Computed values

compound; system; functional; remark; Cu 2p3/2 XPS peak position on a Fermi-referenced binding-energy scale calibrated with one measured line [eV]; ΔEB(Cu 2p3/2) relative to the substrate line [eV]
bare Cu(111); "surface Cu atom (bonded to 9 Cu, and to Al of the adsorbate; level with the adsorbate-free surface's top heavy atom) beside reacted AlH3(NEtMe2) (split into C4H13AlN (on Cu) and H (on Cu)), coverage 1.14 per nm²"; PBEsol ΔSCF on r²SCAN+rVV10 geometries; "its lab check passed, but had no case like this; other products may be lower"; 932.66; -0.16